Q: What does r²SCAN give for a vacant oxygen site near the boundary between amorphous Al2O3 and the (-201) face of β-phase Ga2O3 (d = 1.1 Å from interface 1 into a-Al2O3, local coordination 3 × Al) (remark: one site in one model; not converged with the cell's size; a lower structure may be missing; the same calculation in HSE06 missed its lab check)?
A: The transition level above valence band of β-Ga2O3 (+2/0) is 2.70 eV.

Q: What does HISS give for a vacant oxygen site near the boundary between amorphous SiO2 and the (-201) face of β-phase Ga2O3 (1.7 Å from interface 2 on the β-Ga2O3 side, 3-fold Ga-coordinated site) (remark: one site in one model; a metastable level in HSE06; a nearby site is lower; a lower state of another sort isn't counted; includes a wider rearrangement of the stack; not converged with the cell's size; the same calculation in HSE06 missed its lab check)?
A: The transition level above valence band of β-Ga2O3 (+2/+1) is 3.68 eV.